{"compound": "Na2BaS2", "space_group": "I4/mmm", "method": "DFT-r2SCAN", "ΔE_f [eV atom⁻¹]": -1.6}
{"compound": "Ga1 Ge1 O3", "space_group": "P-31m, No. 162", "method": "DFT (LDA)", "remark": "doubtful: it includes the strain energy of another functional's geometry", "ΔE_f [eV atom⁻¹]": -2.0}
{"compound": "Ga4 N2 P1 Sb1", "space_group": "R3m, No. 160", "method": "PET-OMAD-S (machine-learned potential)", "ΔE_f [eV atom⁻¹]": -0.2}
{"compound": "ZnCdTe2", "space_group": "Cm", "method": "DFT-HSE06", "ΔE_f [eV atom⁻¹]": -0.6}
{"compound": "Na2ThSb2", "space_group": "P-3m1", "method": "MS1", "ΔE_f [eV atom⁻¹]": -0.6}
{"compound": "As1 F5 Na2", "space_group": "I4mm, No. 107", "method": "PET-MAD-S 1.6 (machine-learned potential)", "ΔE_f [eV atom⁻¹]": -2.5}
{"compound": "Se2 Ta1 Te2 Zr1", "space_group": "P3m1, No. 156", "method": "DFT-HSE06", "remark": "doubtful: it includes the strain energy of another functional's geometry", "ΔE_f [eV atom⁻¹]": -0.9}
{"compound": "ordered In0.25Al0.75", "space_group": "C2/m, No. 12", "method": "PET-MAD-S 1.6 (machine-learned potential)", "ΔE_f [eV atom⁻¹]": 0.1}
{"compound": "Ca1 Ga1 La2", "space_group": "P4mm, No. 99", "method": "DFT-HSE06", "remark": "doubtful: it includes the strain energy of another functional's geometry", "ΔE_f [eV atom⁻¹]": -0.2}
{"compound": "ordered Sc0.875Al0.125N", "space_group": "P4/mmm, No. 123", "method": "PET-OMAD-S (machine-learned potential)", "ΔE_f [eV atom⁻¹]": -2.0}
{"compound": "CdI2-type GeS2", "experiment": "GeS2 (phase not stated): formation enthalpy -125.4 kJ/mol (298 K)", "method": "RPA@r2SCAN", "ΔE_f [eV atom⁻¹]": -0.4}
{"compound": "Cd4HgZnSe6", "space_group": "P3m1", "method": "DFT-r2SCAN", "ΔE_f [eV atom⁻¹]": -0.7}
{"compound": "Cu3 Ta4", "space_group": "P6/mmm, No. 191", "method": "SevenNet-l3i5 (machine-learned potential)", "ΔE_f [eV atom⁻¹]": 0.1}
{"compound": "Bi1 F5 Ge1", "space_group": "C2/c, No. 15", "method": "DFT-r2SCAN", "ΔE_f [eV atom⁻¹]": -2.3}
{"compound": "In1 Ir2 Mg1", "space_group": "Fm-3m, No. 225", "method": "DFT-PBEsol", "ΔE_f [eV atom⁻¹]": -0.2}
{"compound": "Al1 N2 V4 Zn1", "space_group": "P-6m2, No. 187", "method": "DFT-r2SCAN", "ΔE_f [eV atom⁻¹]": -0.8}